Within HSE06 on r2SCAN geometries, an O atom (bonded to 2 In, 1 Ga and 1 Zn; 3.20 Å from the defect) at interstitial H (charge -1; as a hydroxyl; nearest metals Zn at 2.5 Å, In at 2.7 Å, Ga at 2.9 Å, In at 3.0 Å and In at 3.0 Å) in a-InGaZnO$_{4}$ obtained at a quenching rate of 270 K ps⁻¹ (remark: such values missed their lab check; a learned potential made the glass; it may ionize in a larger cell; metals trap two of the electrons, and in HSE06 such forms are almost never as stable as charge +1) is found to have an oxygen-17 quadrupolar coupling C_Q of -1.86 MHz.